Simulation summary

crystal  system  theory  remark  mean In 3d core-level binding-energy shift over 26 In sites (relative to the In mean in the defect-free film) [eV]  In 3d XPS binding-energy shift from the element's average in the defect-free film (lowest of 26 sites occupied by In) [eV]  Eb(In 3d, highest of 26 In sites) − Eb(In 3d, defect-free film mean) [eV]  In 3d ⟨ΔEb⟩ over the 10 sites with bonds to 3 O (zero at the mean In binding energy of the film without defects) [eV]  In 3d ⟨ΔEb⟩ over the 11 sites with bonds to 4 O (zero at the mean In binding energy of the film without defects) [eV]  mean Zn 2p core-level binding-energy shift over 10 Zn sites (relative to the Zn mean in the defect-free film) [eV]
a-InGaZnO4 (low density, 5.53 g/cc)  metal with a share of the trapped electrons at an O vacancy holding one H (charge -1; with two electrons trapped on metals)  LAK ΔSCF on r²SCAN geometries  not checked against measurements; a learned potential made the glass; without the cell's charged background, about 0.2 eV higher per unit of positive charge; some sites may ionize in a larger cell; some sites aren't minima in HSE06; some sites include a lasting rearrangement of the glass; most sites are probably less stable than at charge +1  -0.41  -1.24  0.05  -0.37  -0.44  0.01